We ran DFT-r2SCAN on a neutral K vacancy in potassium hydrogen disulfate (P21/c, #14) and found that its change of the net moment by a vacancy is 1 μB.
We ran TASK on beta-NaFeO2-type magnesium silicon nitride and found that its computed excess of the least direct gap over the band gap in TASK is 0.40 eV.